Calculated properties

Compound  Case  Theory  Remark  QCC C_Q for In-115 [MHz]  Asymmetry parameter η of the electric field gradient tensor
amorphous InGaZnO4 of low density (4.75 g/cm³)  In atom (neighbours O at 2.03, 2.08, 2.10, 2.27 and 2.34 Å; nearest metal Zn at 2.93 Å; 2.61 Å from the defect) at interstitial H (charge +1; as a hydroxyl; nearest metals In at 2.6 Å, In at 2.6 Å, In at 3.0 Å, Ga at 3.0 Å and Zn at 3.3 Å)  HSE06 on r²SCAN geometries  such values missed their lab check, which had only other elements; a learned potential made the glass  -386  0.78